Simulation summary

one N guest atom on free-standing monolayer h-BN with a double vacancy (two neighbouring atoms removed) / RPBE-D3(0) on r²SCAN+rVV10 geometries (remark: r2SCAN+rVV10 missed the one such barrier measured; bonds of the sheet break open; the top is no saddle, but the path's highest minimum; changing places with one of the sheet's atoms may be far easier; partly strain, at r2SCAN+rVV10's lattice constant) / ETS for permeation (relative to the free atom): -5.95 eV / energy of the penetration transition state referenced to ½ N2: -0.92 eV / relative energy of the penetration transition state, pristine-sheet adatom reference: -5.54 eV
hydroxylated bixbyite In2O3(111), OH_br density = 3.4 nm⁻² (br = bridging), reaction O-H* + Ti(NMe2)4 → O-Ti(NMe2)3* + HNMe2 (first ligand exchange), A = 1.78 nm² per surface cell / RPBE//r²SCAN+rVV10 (remark: r2SCAN+rVV10 missed its lab check on barriers; a barrierless path may exist; a lower path may exist; other bonds change too) / activation energy from the adsorbed state: -0.06 eV / ΔE‡ measured from the infinitely separated reactants: 1.40 eV / activation energy of the reverse reaction starting from the adsorbed products: 1.20 eV / Ea,overall incl. desorption (largest energy increase from any state to a later one): 1.46 eV
InGaZnO4 in P2/m, N_i defect, Ga and Zn ordered in rows, charge 0, spin 1/2, about Cs symmetry, nucleus: O with 2 Ga at 1.94 to 2.00 Å and 2 Zn at 1.96 Å, 2.59 Å from the atom with the most spin / hybrid DFT (HSE06) / isotropic hyperfine parameter a for ¹⁷O: 3.50 MHz / ¹⁷O anisotropic HFCC A_aniso (A∥ = A_iso + 2A_aniso): -1.12 MHz / ¹⁷O CQ: 1.63 MHz / quadrupole asymmetry parameter: 0.75 / local spin population from Voronoi analysis: 0.002 electrons / integrated p spin density inside the atomic PAW sphere: 0.002 electrons
gaseous Ga(NH2)3, name: triamidogallium / G0W0@ωB97X-D3(BJ)//ωB97X-D3(BJ) / binding energy of occupied level 1, counted from the highest, with levels of like energy grouped: 9.4 eV
wurtzite AlN in P63mc, Zr_Al–Zn_Al complex, charge 0, atom: Zn with 4 N at 2.00 to 2.06 Å, part of the defect / DFT (r2SCAN) / ground-state Bader charge of Zn: 1.07 e
gas-phase reaction Zn(C2H5)2 → ZnH(C2H5) + C2H4 / r²SCAN+rVV10//PBE0-D3(BJ) (remark: the same calculation in ωB97M-V missed its lab check) / ΔH_rxn at 298 K: 110.1 kJ mol⁻¹
bare GaN (10-10) substrate, C atom (in C4H13N2Si; bonded to 3 H and N; C-N 1.49 Å; one of 2 alike) of reacted SiH(NMe2)3 (split into C4H13N2Si (on Ga and N) and C2H6N (on Ga)), θ = 1.01 nm⁻² / r²SCAN on r²SCAN+rVV10 geometries (remark: other products may be lower) / ground-state Bader charge of C: 0.29 e / final-state Bader charge of C, including the core-hole charge: -0.80 e / adsorbate Bader electron gain in the core-hole state (overstates charge transfer): 0.18 / initial-state C 1s CLS range over like atoms (max − min): 0.21 eV
Pt2Al3 in P-3m1, free-standing 2.08 nm thick (0001) film, 20 atomic layers, both faces Al-terminated and cut 0.97 Å above the next Pt layer, 300 K, current along [11-20] / DFT (r2SCAN) (remark: not checked against measurements) / width-normalized ballistic conductance at ΔEF = -0.2 eV: 13.7 G₀/nm / width-normalized ballistic conductance at ΔEF = -0.1 eV: 13.2 G₀/nm / width-normalized ballistic conductance at ΔEF = +0.1 eV: 12.0 G₀/nm / width-normalized ballistic conductance at ΔEF = +0.2 eV: 11.2 G₀/nm
hydrogen-terminated Ge(111) surface, reaction GeCl2(g) + H* → GeHCl2* (insertion in a surface bond) at a surface Ge atom, A = 1.25 nm² per surface cell / rev-vdW-DF2//r²SCAN+rVV10 (remark: not checked against measurements) / activation energy from the adsorbed state: 1.06 eV / ΔE‡ measured from the infinitely separated reactants: 0.59 eV / energy barrier of the reverse step: 1.42 eV / energetic span δE, max(Ej − Ei) with state j after state i: 1.06 eV
the reaction CHCCCHCHO* → CHCCCHCO* + H* on Ir(100) / RPBE//rev-vdW-DF2 (remark: not checked against measurements) / reaction energy relative to isolated adsorbed species, without coadsorbate interactions: -0.40 eV
oxygen vacancy with an added nitrogen atom near the interface of amorphous HfO2 deposited on monolayer WS2, in the amorphous HfO2, 1.1 Å away from interface 1 / HSE06+D3(BJ) (remark: one site in one model; not checked against measurements) / energy gain on capture of a free N atom (positive if bound) without change of the charge state +1: 4.97 eV
m-HfO2, W_Hf–Si_Hf complex, spin state with total moment 2 μB for defect charge -2 and 1 μB for defect charge -3, metastable form of the defect at charge -2 / HISS + one-dimensional multiphonon theory with HSE06 coupling (remark: the pair isn't bound at some charges; such values missed their lab check badly, and real capture can be far faster) / direct nonradiative multiphonon electron capture cross section at T = 300 K, initial charge state -2: 1.6e-18 cm²
CH3C(CH2)N(ads) → CH3CN(ads) + CH2(ads) on CoSi2(111) (Si termination, N precoverage 5.4 nm⁻²), in-plane cell area 1.12 nm² / optB88-vdW//rev-vdW-DF2 (remark: the same calculation in rev-vdW-DF2 missed its lab check on clean surfaces' barriers; the surface itself rearranges; the layer rearranges into a lower form than its reference; the layer has a lower arrangement that the search missed; the barrier may be too high, as the path starts above the reactants' lowest state; may include a further rebuilding of the surface; the layer is metastable) / ETS − E(separately adsorbed products): 1.09 eV
W-site Re in amorphous W64B20N16, averaged over the different sites / DFT (r2SCAN) (remark: not checked against measurements; a learned potential made the glass) / ΔE_sub, reference: bulk Re, bulk W: -0.11 eV
polar orthorhombic (Pca21) ZrO2 with Zn on 3.12% of the cation sites and compensating vacancies on 1.56% of the O sites, (001) film at 0% biaxial strain, one quasi-random Zr31ZnO63 cell, uniform polarization reversal through the tetragonal structure / HSE06 on r²SCAN+rVV10 geometries (remark: not checked against measurements) / ΔEsw (switching barrier): 29.8 meV per formula unit
hydrogenated amorphous silicon carbide (a-SiC:H, 42 at.% H, Si40C44H60 cell), reaction Si-C + HCl → Si-Cl + H-C of one molecule with one Si-C bond, one scissile bond of 1.9 Å picked for a low-energy TS, attacked Si centre bearing 4 C, departing C bearing 4 Si at 84°, 104° and 136° to the scissile bond / r²SCAN on r²SCAN+rVV10 geometries (remark: not checked against measurements; the glass is a bond-switching model) / relative energy ΔE of the reactant complex (free gas + empty glass = 0): 0.13 eV
zb-Al0.67Sc0.33N:Ca,Si with Ca on 2.08% and Si on 2.08% of cation sites, stress-free, Al30Sc16SiCaN48 SQS supercell, one configuration / r²SCAN+rVV10 / mean Bader charge on Al atoms: 2.48 e / mean Bader charge on Sc atoms: 1.86 e / mean Bader charge on Ca atoms: 1.41 e / mean Bader charge on Si atoms: 3.12 e / mean Bader charge on N atoms: -2.27 e
CH3CH2CH2* → CH3CH2CH* + H* on θ-CuAl2(101) (Al/Cu-terminated) / rev-vdW-DF2 (remark: this method missed its lab check) / Ea from the adsorbed reactant: 1.28 eV
Au in Fm-3m, bound vacancy–nitrogen pair, nearest neighbors of N: 3 Au / DFT (r2SCAN) / shortest nitrogen-gold distance: 2.08 angstrom / off-center displacement of N from the vacancy at the nearest ideal Au site: 1.34 angstrom
4H-SiC, Ru_Si defect, 4H, hexagonal Si site, charge state +1, 1 unpaired electron / DFT (r2SCAN) (remark: rough, as its electronic state depends on the k-points) / off-center displacement of Ru: 0.02 angstrom
Mo5Si3 in I4/mcm, W5Si3-type, uniaxial tension along [001], other stress components relaxed / DFT (r2SCAN) (remark: past the first instability in r2SCAN) / transverse strain along [100] at 40% tensile strain: -6.6 % / transverse strain along [100] at 42.5% tensile strain: -6.8 % / transverse strain along [100] at 45% tensile strain: -7.1 %
cleavage by HF with HCl of the Si–O bond of Si(NH2)2(OH)–OSiH3, a silicon oxynitride cluster, in aqueous medium, associative route in 1 M pre-associated etchant with 3 extra explicit solvent waters / ωB97M-V/SMD//B3LYP-D4 (remark: this method missed its lab check; probably overstates the barrier, as another protonated group would leave first; another path, with a much lower barrier, may be taken instead) / overall free-energy barrier ΔG‡ (25 °C, largest climb from the reactants or any earlier minimum): 29.3 kJ mol⁻¹ / log10(k_Eyring/s⁻¹) per bond at 25 °C with 1 mol/L pre-associated etchant: 7.7
θ-TaN, Co–vacancy pair moving on the Ta sublattice, path: the lowest for long-range travel within one plane / DFT (r2SCAN) (remark: not checked against measurements) / migration barrier: 2.92 eV
amorphous InGaZnO_x (In/Ga/Zn molar ratio 1/3/6), H atom (neighbours Zn at 1.63 Å (which has 3 O), Zn at 1.72 Å (3 O); nearest O at 2.50 and 2.62 Å) at interstitial H (charge -1; as H on metal; nearest metals Zn at 1.6 Å, Zn at 1.7 Å, Zn at 2.8 Å, Zn at 2.8 Å and Ga at 2.9 Å) / HSE06 on r²SCAN geometries (remark: such values missed their lab check, which had only other elements; a learned potential made the glass; usually not the lowest form at this charge; includes a lasting rearrangement of the glass) / electric quadrupole coupling constant C_Q of the ²H nucleus: 0.057 MHz / η (EFG): 0.60
near-interface Ge dangling bond (back bonds: 2 Ge, 1 O) in HfO2 on Ge(001), 0.4 Å into the Ge from interface 2, the lower (001) face of Ge against HfO2, total charge 0, reaction: Ge-H + H2O → Ge-OH + H2 / hybrid DFT (HSE06) (remark: one path at one site in one model; an end point may not be fully relaxed; may include a change elsewhere in the stack; not checked against measurements) / FS energy vs. lone neutral passivated center and H2O(g): 0.04 eV
amorphous InGaZnO_x (In/Ga/Zn molar ratio 3/1/1), In atom (bonded to 4 O; to 5 O without the defect; 2.29 Å from the defect) at interstitial H (charge -1; as a hydroxyl; nearest metals In at 2.3 Å, Zn at 2.3 Å, Zn at 2.6 Å, In at 2.7 Å and In at 2.8 Å) / DFT (r2SCAN) (remark: not checked against measurements; a learned potential made the glass; it may ionize in a larger cell; metals trap two of the electrons, and in HSE06 such forms are almost never as stable as charge +1; without the cell's charged background, about 0.2 eV higher per unit of positive charge; with the core hole its sign may differ) / ΔEB(In 1s, initial state) with respect to the pristine-film In average: 0.73 eV / change in the atom's initial-state In 1s binding energy on introducing the defect: 0.30 eV
non-crystalline Ga-Zn oxide of metal composition Ga:Zn = 1:1, O atom (of a hydroxyl; neighbours Ga at 1.88 Å (which has 4 O), Zn at 2.00 Å (5 O); H at 0.966 Å; 0.97 Å from the defect) at interstitial H (charge +1; as a hydroxyl; nearest metals Ga at 2.4 Å, Zn at 2.4 Å, Ga at 3.0 Å, Zn at 3.1 Å and Zn at 3.5 Å), 1 eV broadening applied, energy calibrant: measured ZnO peak / LAK with a full core hole on r²SCAN geometries (remark: such values missed their lab check; a learned potential made the glass) / O K-edge absorption threshold (taken at a cross-section of 0.25 Mb): 533.18 eV / spectral centroid Ec of the oxygen K-edge absorption in the range 528 to 548 eV: 539.22 eV / photon energy at the only peak of the oxygen K-edge X-ray absorption spectrum: 535.9 eV
H-terminated Si0.5Ge0.5(100)-(2×1) with one H per dimer atom, etch step (*Ge)(*Si)SiF2 + HF(g) + H2O(g) → (*Ge)SiF3 + *SiH + H2O(g) (HF breaking the Si-Si back bond, with H2O as the proton's relay; once the site has reacted with 1 HF), Si site (starting bonds F 1.60, F 1.61, Si 2.35, Ge 2.39 Å) whose 2.35 Å bond is broken, cell area 1.22 nm² / HSE06-D3(BJ)//r²SCAN+rVV10 with a ωB97M-V cluster correction (remark: not checked against measurements; one random arrangement of the alloy) / total adsorption energy of the two co-adsorbed reactants (negative for exothermic adsorption): -0.73 eV / reaction energy from separated reactants to separated products: -1.33 eV / reaction energy from separated reactants to adsorbed products: -1.44 eV / E_des of the gaseous product: 0.11 eV
single Re atom on unsupported 1H-phase WSe2 monolayer with a W vacancy and three of the Se atoms bonded to it also missing, cut from the upper face / rev-vdW-DF2 on r²SCAN+rVV10 geometries (remark: the same calculation in r2SCAN+rVV10 missed its lab check) / adsorption energy at the most stable site, relative to the isolated atom (positive = bound): 8.10 eV / energy change from an adatom on the pristine sheet to the most stable site: -7.15 eV
BiSbTe3 in P2/m, Er_Bi defect, ordered phase of the alloy / DD-RSH-CAM (remark: this method missed its lab check) / single stable charge state of the dopant: 0.00 e
hydroxylated h-La2O3(0001) with 10.0 OH nm⁻², S atom (in SH; bonded to H, and to La of the surface; accepting 5 H bonds from O) of reacted H2S (split into SH (on La) and H (on O)), θ = 0.83 nm⁻² / PBEsol ΔSCF on r²SCAN+rVV10 geometries (remark: not checked against measurements; one of several forms of this termination; the surface is metastable, as it has a lower form; other products may be lower; a little less sure, as it converged slowly) / sulfur 2p3/2 core-electron binding energy shift (ΔCEBE) from S bonded to 2 H in gaseous H2S: -5.23 eV
Al(C2H5)I* → Al(C2H5)* + I*, Al/Cu-terminated η2-CuAl(001), axes b < c < a / optB88-vdW//rev-vdW-DF2 (remark: this method puts whole depositions too far uphill) / reaction energy relative to isolated adsorbed species, without coadsorbate interactions: -0.09 eV